Computed values

crystal & space group & system & method & remark & S (900 K, doping 1e+18 cm⁻³) [μV/K] & S (900 K, doping 1e+19 cm⁻³) [μV/K] & S (900 K, doping 1e+20 cm⁻³) [μV/K] & S (900 K, doping 1e+21 cm⁻³) [μV/K] \\
\hline
C4H7N8NaO3 & P-1 & holes & r²SCAN with spin–orbit coupling & The holes are so heavy that they may hop rather than move in bands, which the calculation assumes & 786 & 588 & 389 & 188 \\